Computed values

compound & symmetry & system & functional & remark & result \\
\hline
tetragonal Al3IrRh2 & P4/mmm & - & rMS-RPBEl & - & DOS near E_F (about ±0.2 eV) 0.247 states/eV per atom \\
Rb2ZnSnTe4 & I-42m & on the lattice of Rb2ZnGeTe4 & HSE & - & frequency of the lowest Γ-point optical mode (negative values denote imaginary frequencies) 46.12 cm⁻¹ \\
Cd2SiGeN4 & I-4 & - & vdW-DF3-opt1 & - & calculated band gap 1.23 eV \\
orthorhombic Ta2HfC2 & Immm & - & PET-MAD-S 1.6 (machine-learned potential) & - & average volume per atom 13.6 Å^3/atom \\
orthorhombic Ga6Ag2SrBa & Amm2 & - & HSE & - & polycrystalline transverse sound velocity 2.054 km/s; elastic-constant Debye temperature T_D 241.2 K \\
rhombohedral InSbO3 & R3m & at 4.5 GPa & HSE06+BSE & - & lowest direct exciton binding energy 0.449 eV; lowest bright exciton energy 4.694 eV; RI at 589 nm (incl. excitons) 2.227 \\
tetragonal In3NiLa & I-4m2 & - & r²SCAN & - & formation energy from the elements -0.33 eV/atom \\
monoclinic Bi2Ga2Fr2O & C2/m & - & HSE & without LO-TO splitting & ω_max(Γ) 632 cm⁻¹ \\
cubic YAgMgCa & F-43m & uniaxial strain ε = +1.2% along [110] & r²SCAN & - & density 4.102 g/cm³; mean NN distance 3.234 angstrom; shortest bond length from Ag to its first coordination sphere 3.231 angstrom; longest Ag bond length in the first coordination shell 3.270 angstrom; average transverse strain -0.334 % \\
delta′-NbN & P63/mmc & uniaxial strain ε = -0.8% along [0001] & r²SCAN & without LO-TO splitting & ω_max(Γ) 673 cm⁻¹ \\
Br3F & Cmc21 & - & HSE06+D3 & - & calculated lowest direct bandgap 3.133 eV \\
orthorhombic Ni5Co & Cmmm & - & r²SCAN & - & density 9.240 g/cm³; mean NN distance 2.451 angstrom; unit-cell parameter a 3.489 angstrom; b 10.45 angstrom; c-axis lattice parameter 3.475 angstrom; mean distance d_avg of the 12 nearest atoms from the Ni site 2.463 angstrom \\
hexagonal V3Ta2C2N3 & P-6m2 & - & PBEsol+SOC & - & DOS near E_F (about ±0.2 eV) 0.521 states/eV per atom \\
KMgPCl6 & P312 & +1.2% biaxial strain in the (10-10) plane & DFT-LDA & - & calculated lowest direct bandgap 3.096 eV \\
orthorhombic ZnCsI3 & Cmc21 & - & MS-B86bl & - & m_e* 0.42 m_e \\
hexagonal CuRbS & P63/mmc & - & DFT-LDA & - & average volume per atom 21.7 Å^3/atom \\
Zr2N2O & C2/m & - & MACE-MPA-0 (machine-learned potential) & - & formation energy from the elements -2.08 eV/atom \\
monoclinic GaBa2K2BO6 & Cm & - & SevenNet-0 (machine-learned potential) & - & average volume per atom 17.8 Å^3/atom \\
Nb3Ru & P4/mmm & - & HSE03 & - & DOS near E_F (about ±0.2 eV) 0.476 states/eV per atom; Fermi-surface average of v_F 5.567 10⁵ m/s \\
tetragonal Ti2HfPb3O9 & P4mm & - & r2SCAN+rVV10 & doubtful: it relaxed to a cell whose proportions differ from the given one's by over 8% & m_e* 0.86 m_e \\
cubic GaCoFeHf & F-43m & - & PET-OMat-S (machine-learned potential) & - & average volume per atom 13.5 Å^3/atom \\
monoclinic Ta2NiO6 & C2/m & - & r²SCAN & doubtful & m_h* (harmonic average over directions) 1.275 m_e \\
cubic Al3Si & Pm-3m & cell parameters taken from Al3Ge & HSE12 & doubtful & DOS near E_F (about ±0.2 eV) 0.326 states/eV per atom; Fermi-surface average of v_F 13.13 10⁵ m/s \\
hexagonal Hf2ScB6 & P6/mmm & - & r²SCAN & - & formation energy from the elements -1.04 eV/atom \\